formula  space group  method  E_form [eV/atom]
Ca3GeSe3S  Pmn21  r²SCAN+rVV10  -1.81
EuMgHg10Se4S8  P1  r²SCAN+rVV10  -0.48